Calculated properties

According to BEEF-vdW, with faces that a learned potential relaxed and DFT didn't, KBiO2 (space group C2/c) has a formation energy of a 5 nm particle, from slabs that a learned potential relaxed and DFT didn't of -1.350 eV per atom.

According to r2SCAN meta-GGA, a (001)-oriented surface of tetragonal ScB4 (space group #127) has a work function of 3.81 eV.

At the HSE06 hybrid DFT level, Rb6Sn2O3Br4 (space group P-3m1) shows a calculated band gap of 3.43 eV.

According to r2SCAN meta-GGA, a (010)-oriented surface of orthorhombic Na4MgWN4 (space group #23) has an ionization potential of 3.35 eV.

At the r2SCAN meta-GGA level, a (110)-oriented surface of orthorhombic RhPbBi (space group #69) shows a surface energy of 0.35 J/m².

At the r2SCAN meta-GGA level, a (311)-oriented surface of monoclinic LaYCu4 (space group #12) shows a surface energy of 1.08 J/m².

At the r2SCAN meta-GGA level, a dilute solid solution of aluminum in C40 NbSi2 shows a heat of solution of Al on Nb's site of 1.78 eV, a heat of solution of Al on Nb's site at saturation of 1.88 eV, a change of volume by one atom of Al on Nb's site of -0.6 Å³ and a binding energy of Al on Nb's site with a vacancy of 0.67 eV.

In the lab, CuMoO4 (P-1) shows a formation enthalpy of -225 kcal/mol (298 K). At the r2SCAN meta-GGA level, CuMoO4-III shows an energy of formation of -1.65 eV per atom.

At the r2SCAN meta-GGA level, a (012)-oriented surface of monoclinic ordered Ba0.125Sr0.875ZnO2 (space group #6) shows a surface energy of 0.87 J/m².

According to r2SCAN+rVV10, CdBe4Te5 (space group Cmc21) has a shear modulus of 33 GPa and a Young's modulus of 83 GPa.

At the r2SCAN meta-GGA level, rhombohedral Al2F7 (space group #160) shows a volume of 12.5 Å³ per atom.

At the r2SCAN+U level, monoclinic Fe9O14 (space group #14) (element: O, face: (0 1 1)) shows an energy of a vacancy of O in a face of 0.32 eV.

According to r2SCAN meta-GGA, orthorhombic Rb2O2 (space group #71) has a net moment of 0.00 μB per atom.

According to r2SCAN meta-GGA, interstitial C in Tm3Ni6Al2 (space group Im-3m) (remark: 4f moments left out) has a binding energy of one added C atom of 0.43 eV, a volume that one added C atom takes up of -5.3 Å³ and a change of the cell's net moment with one C atom added of 0.00 μB.

According to r2SCAN+D4, tetragonal Ta2Sb (space group #129) has an energy of formation of -0.12 eV per atom.

According to HSE06 hybrid DFT, SrB4O7 (space group Pmn21) has a complexity factor of the electrons in HSE06 of 0.9, an electron mass in HSE06, in the lightest direction of 1.08 mₑ, an electron mass in HSE06, in the heaviest direction of 1.68 mₑ, a least vertical distance from the electrons' band to the next, near its edge, in HSE06 of 0.25 eV, an assured complexity factor of the electrons in HSE06 of 0.9 and an assured density-of-states mass of the electrons in HSE06 of 1.19 mₑ.